Calculations on an adsorbed rhenium cluster of 6 atoms on single-layer MoTe$_{2}$ with r2SCAN+rVV10 (remark: this method missed its lab check; reactions weren't searched for, so a lower one may exist) yield an energy of the surface-bond-breaking configuration relative to the lowest-energy intact configuration of -11.04 eV. Calculations on a cluster of 2 aluminum atoms on hydroxylated monoclinic HfO$_{2}$($\bar{1}$11) with terminal and bridging OH densities of 2.3 and 2.3 per nm² with r2SCAN+rVV10 (remark: this method missed its lab check; reactions weren't searched for, so a lower one may exist) yield an energy of the surface-bond-breaking configuration relative to the lowest-energy intact configuration of -0.08 eV. With r2SCAN+rVV10, we obtain for a cluster of 6 Mo atoms on adsorbate-free Si(100) in the p(2×2) buckled-dimer reconstruction (remark: this method missed its lab check; reactions weren't searched for, so a lower one may exist) an energy of the surface-bond-breaking configuration relative to the lowest-energy intact configuration of -1.00 eV. With r2SCAN+rVV10, we obtain for a cluster of 5 nickel atoms on an octahedrally coordinated (1T) PtSe$_{2}$ monolayer (remark: this method missed its lab check; reactions weren't searched for, so a lower one may exist) an energy of the surface-bond-breaking configuration relative to the lowest-energy intact configuration of -5.32 eV. Calculations on Nb_6 on clean β-Mo$_{2}$N(001) with GGA-PBEsol (remark: the same calculation in r2SCAN+rVV10 missed its lab check; reactions weren't searched for, so a lower one may exist) yield an energy of the surface-bond-breaking configuration relative to the lowest-energy intact configuration of -0.42 eV. Calculations on a 5-atom Nb cluster on hydroxylated α-Al2O3(0001), with 15.3 bridging OH per nm² with r2SCAN+rVV10 (remark: this method missed its lab check; reactions weren't searched for, so a lower one may exist) yield an energy of the surface-bond-breaking configuration relative to the lowest-energy intact configuration of -1.93 eV. Calculations on a 4-atom Ta cluster on bare rutile TiO2(110) with r2SCAN+rVV10 (remark: depends on the slab's thickness; this method missed its lab check; reactions weren't searched for, so a lower one may exist) yield an energy of the surface-bond-breaking configuration relative to the lowest-energy intact configuration of -1.14 eV.